Calculated properties

PBEsol run on PbSn4 [I-4m2] (remark: doubtful) finished: density of states within about 0.2 eV of the Fermi level = 0.130 states/eV per atom
PBEsol run on CoFe [Cmmm], (100) surface, 5.6 Å film finished: work function = 4.25 eV
PBEsol run on ordered AlSb0.2P0.2As0.6 [Cm] finished: density = 3.615 g/cm³, mean distance to the nearest neighbour = 2.446 Å, lattice constant a = 13.43 Å, lattice constant b = 4.056 Å, lattice constant c = 9.933 Å, β of the conventional cell = 119.5 °
LDA run on WTe2 [Pmn21], sheet, 2 layers finished: density of states within about 0.2 eV of the Fermi level = 0.172 states/eV per atom